Simulation summary

| Formula | Symmetry | Case | Method | Nearest-neighbor Zn–O distance (6 O atoms) [Å] | Stretching force constant between zinc and each of its 6 nearest oxygen atoms [eV/Å²] | Nearest-neighbor Zn–Al distance (2 Al atoms) [Å] | Stretching force constant between zinc and each of its 2 nearest aluminum atoms [eV/Å²] |
|---|---|---|---|---|---|---|---|
| α-Al2O3 | R-3c | interstitial Zn, charge +2 | HSE06 | 1.99 | 6.7 | 2.27 | 10.3 |